Computed values

Calculations on the reaction TaCp(CO)3* → TaCp(CO)2* + CO* on N-terminated ε-TaN(10-11) with harmonic transition-state theory on RPBE//rev-vdW-DF2 (remark: a pose with a barely broken bond is lower; the saddle has no imaginary mode on a rigid slab; an earlier saddle may be higher) yield a log10 of the backward rate constant in s⁻¹ (300 °C, per site at unit coverages) of 7.3.

Calculations on MoS2 [P63/mmc] (2H polytype, in tension along [0001], other stresses relaxed) with rev-vdW-DF2 yield a true tensile stress (at 12.5% tensile strain) of 1.86 GPa and a true tensile stress (at 15% tensile strain) of 1.76 GPa.

Calculations on the band of the umbrella of CH3 bonded to C (mixed with the bend of CH bonded to two C and Ru; C-C stretch of CH bonded to two C and Ru; one mode per cell) at the reacting site before the step O-H* + O-Ru(EtCp)* → (O)2Ru* + EtCpH (earlier: Ru(EtCp)(dmpd) binds at O-H and loses dmpd as Hdmpd; dmpd = 2,4-dimethylpentadienyl) on amorphous SiO2 slab bearing 4.1 OH per square nanometer of surface (1.5 nm² cell) with r²SCAN+rVV10 (remark: one small patch, and a learned potential made the glass) yield a share of the named motion in the band of 39 %.

Calculations on an In atom (neighbours O at 2.07, 2.11, 2.12, 2.22 and 2.52 Å; nearest metal Zn at 3.02 Å; 3.57 Å from the defect) at an O vacancy (charge +2; the missing O was bonded to 3 In and 1 Zn; nearest metals In at 2.1 Å, In at 2.4 Å, In at 2.7 Å, Zn at 2.8 Å and Zn at 3.4 Å) in a-InGaZnO (In:Ga:Zn = 2:1:3) with HSE06 on r²SCAN geometries (remark: such values missed their lab check, which had only other elements; a learned potential made the glass; includes a lasting rearrangement of the glass) yield a quadrupole coupling C_Q of ¹¹⁵In of -242 MHz and a field-gradient asymmetry η of 0.62.

Calculations on the Si-N pair (Si on Ru's site and interstitial N) in Ru [P63/mmc] (96-site supercell, 3.39 Å apart, sharing 3 host neighbours, N beside 6 Ru) with r²SCAN (remark: not checked against measurements; the interaction reaches far, so further shells and periodic images may matter) yield a binding energy (positive if they attract) of 0.145 eV.

Calculations on the aqueous oxidation of the Ge-Ge bond of GeH2(OH)-GeH3 (a cluster model of germanium) by H2SO5 (3 further explicit waters, etchant at 1 mol/L, its parts already together, multistep oxidation) with PBE0-D3(BJ)/SMD//B3LYP-D4 (remark: this method missed its lab check) yield a Gibbs energy of the reactant complex relative to the separated reactants (25 °C) of 0.5 kJ/mol, a Gibbs energy of the first transition state relative to the separated reactants (Ge-O forms, 25 °C) of 28.0 kJ/mol, a Gibbs energy of the first intermediate relative to the separated reactants (adduct, 25 °C) of 19.8 kJ/mol, a Gibbs energy of the second transition state relative to the separated reactants (H transfer, 25 °C) of 19.6 kJ/mol, a Gibbs energy of the second intermediate relative to the separated reactants (adduct, 25 °C) of 11.2 kJ/mol and a Gibbs energy of the third transition state relative to the separated reactants (2 Ge-O bonds form, Ge-Ge breaks, O-O breaks and H transfer, 25 °C) of 94.2 kJ/mol.

Calculations on a shorted capacitor of polar (Pca21) ZrO2 (001) between W(110) electrodes (8 cation planes thick, bcc W strained to fit the film, abrupt single-domain model, polarization counted from cubic fluorite, with 1/2 O added and 1/2 H added for each outermost cation at its top interface, polarized toward the top interface, at the interface that the polarization points toward) with r²SCAN+rVV10 (remark: not checked against measurements) yield an areal density of contacts from the film's Zr to the electrode's W of 27.5 per nm², a shortest length of contacts from the film's Zr to the electrode's W of 2.86 Å and a mean length of contacts from the film's Zr to the electrode's W of 3.40 Å.

With HSE06 on r²SCAN geometries, we obtain for an In atom (neighbours O at 2.09, 2.10, 2.14, 2.18 and 2.24 Å; nearest metal In at 3.17 Å; 2.1 Å from the defect) at an O vacancy (charge +2; the missing O was bonded to 4 In; nearest metals In at 2.1 Å, In at 2.4 Å, In at 2.6 Å, In at 3.1 Å and In at 3.1 Å) in a-InZnO (In:Zn = 5:1) (remark: such values missed their lab check, which had only other elements; a learned potential made the glass) a quadrupole coupling C_Q of ¹¹⁵In of 172 MHz and a field-gradient asymmetry η of 0.50.

Calculations on an Ar interstitial defect (Ar_i) in cubic diamond (C) (neutral, 1e20 defects/cm³) with r²SCAN + T-matrix and Boltzmann transport (remark: this method missed its lab check) yield a mean phonon-defect scattering rate from the force-constant change alone (4 THz) of 0.11 ns⁻¹, a mean phonon-defect scattering rate from the force-constant change alone (6 THz) of 0.63 ns⁻¹, a mean phonon-defect scattering rate from the force-constant change alone (8 THz) of 2.9 ns⁻¹, a mean phonon-defect scattering rate from the force-constant change alone (12 THz) of 24 ns⁻¹, a mean phonon-defect scattering rate from the force-constant change alone (16 THz) of 91 ns⁻¹ and a mean phonon-defect scattering rate from the force-constant change alone (24 THz) of 150 ns⁻¹.

Calculations on a Zn atom (bonded to 4 O; 3.81 Å from the defect) at an O vacancy holding one H (charge -1; as H on metal; the missing O was bonded to 2 In and 2 Zn; nearest metals Zn at 1.8 Å, Zn at 2.0 Å, In at 2.1 Å, In at 2.6 Å and Zn at 3.8 Å) in amorphous InGaZnO4 with r²SCAN (remark: not checked against measurements; a learned potential made the glass; it may ionize in a larger cell; metals trap two of the electrons, and in HSE06 such forms are almost never as stable as charge +1; without the cell's charged background, about 0.2 eV higher per unit of positive charge; with the core hole its sign may differ) yield an initial-state Zn 1s binding-energy shift (relative to its element's mean in the defect-free film) of -0.10 eV and an initial-state Zn 1s binding-energy shift (relative to the same atom without the defect) of 0.27 eV.

Calculations on the gas-phase abstraction Pt(CH3)3Cp + NH2 → Pt(CH2)(CH3)2Cp + NH3 with ωB97X-D3(BJ) yield an activation entropy at 298 K and 1 bar (from separated reactants, doublet path) of -145.6 J/(mol K) and a zero-point contribution to the activation enthalpy (from separated reactants, doublet path) of -1.5 kJ/mol.

Calculations on the reaction MoH2Cp2* → MoH2(cyclo[CCHCHCHCH])(Cp)* + H* on Mo(111) with r²SCAN+rVV10//rev-vdW-DF2 (remark: the same calculation in rev-vdW-DF2 missed its lab check; an adsorbate's ring lies on the surface, and has nearly left its metal; it probably has a faster way to split; only an estimate, as no saddle converged; further bonds break past the saddle) yield an activation barrier from the adsorbed reactant of 1.31 eV.

With PBEsol on HSE06 geometries, we obtain for an O vacancy with added N (charge +5; 2.8 Å into the amorphous InGaZnO4 from the interface; nearest its centre are N at 0.0 Å, O at 1.2 Å and O at 1.2 Å) in a stack of amorphous SiO2 on an amorphous InGaZnO4 substrate (structural model 2) (remark: atoms' shifts narrowly missed their lab check; one small model of the interface; includes a wider rearrangement of the stack; an unsure alignment; atoms move off their sites; the defect has rebonded away from its first site) an initial-state Ga 2p binding-energy shift caused by the defect (one atom 3.3 Å from the defect's centre) of 1.15 eV, an initial-state O 1s binding-energy shift caused by the defect (one atom 3.4 Å from the defect's centre, the lower in value of 2 sorts there) of 0.48 eV, an initial-state O 1s binding-energy shift caused by the defect (one atom 3.4 Å from the defect's centre, the higher in value of 2 sorts there) of 0.61 eV and an initial-state O 1s binding-energy shift caused by the defect (one atom 3.7 Å from the defect's centre) of 1.57 eV.

With r²SCAN, we obtain for O-substituted InSb (F-43m, 1.56% O occupancy on the Sb site, 2.3×10²⁰ cm⁻³) (periodic array of neutral dopants, at the undoped r2SCAN+rVV10 lattice) (remark: not checked against measurements) a mean linear lattice strain if the cell were freed of -0.316 %, a linear lattice strain per dopant density of -14.02 Å³ and a theoretical change in the band gap from the dopants' lattice strain alone of 0.058 eV.

Calculations on a Hg-for-Mg substitution (Hg_Mg) in B1 MgO (charge +1, spin 1/2, about D4h symmetry, nucleus: Mg with 6 O at 2.05 to 2.10 Å, 4.26 Å from the atom with the most spin, mean of 4 alike) with DD-PBE0 on HSE06 geometries yield a quadrupole coupling eQVzz/h of ²⁵Mg of 0.93 MHz and a net spin on the atom (in its Voronoi cell) of 0.006 electrons.

Calculations on a C atom (in C5H5; bonded to H and 2 C, and to Ta of the surface) of the adsorbed product of the step RuCp2 → Ru(C5H5)* + C5H5* on bare Ta(110) (coverage 0.81 per nm²) with PBEsol ΔSCF on r²SCAN+rVV10 geometries (remark: its lab check passed, but had no case like this; the product may have lower forms) yield a core-level C 1s binding energy (from the Fermi level, calibrated to one measured line) of 284.02 eV.